Tl2HfO3 [Pnma] | the study of doping limits (r2SCAN, against HSE06's band edges) | p-type doping limit relative to the valence band maximum: 0.55 eV | depth of the n-type pinning level below the bottom of the conduction band: 0.35 eV | doping limit (lesser of n-type and p-type): 0.35 eV
trigonal GeSi4H2 [P-3m1, no. 164] | the study of doping limits (r2SCAN+rVV10, against HSE06's band edges) | p-type doping limit relative to the valence band maximum: -1.21 eV
tetragonal ordered Ge0.25Si0.75 [I-42d, no. 122] | the study of doping limits (r2SCAN+rVV10, against HSE06's band edges) | p-type doping limit relative to the valence band maximum: -1.45 eV | depth of the n-type pinning level below the bottom of the conduction band: -1.02 eV
ZrCuSiAs-type LaZnAsO [P4/nmm, no. 129] | the study of doping limits (r2SCAN, against HSE06's band edges) | p-type doping limit relative to the valence band maximum: -0.82 eV | depth of the n-type pinning level below the bottom of the conduction band: 0.22 eV
orthorhombic RbInO2 [Pbca, no. 61] | the study of doping limits (r2SCAN, against HSE06's band edges) | p-type doping limit relative to the valence band maximum: 0.98 eV | depth of the n-type pinning level below the bottom of the conduction band: -0.87 eV
orthorhombic PtGeTe [Pca21, no. 29] | the study of doping limits (r2SCAN+rVV10, against HSE06's band edges) | p-type doping limit relative to the valence band maximum: -0.39 eV | depth of the n-type pinning level below the bottom of the conduction band: -0.70 eV
orthorhombic CdIn3GeN5 [P2221, no. 17] | the study of doping limits (r2SCAN, against HSE06's band edges) | p-type doping limit relative to the valence band maximum: 2.02 eV | depth of the n-type pinning level below the bottom of the conduction band: -1.96 eV
tetragonal KTlInAlTe4 [P4/nbm, no. 125] | the study of doping limits (r2SCAN+rVV10, against HSE06's band edges) | p-type doping limit relative to the valence band maximum: -0.21 eV | depth of the n-type pinning level below the bottom of the conduction band: -0.27 eV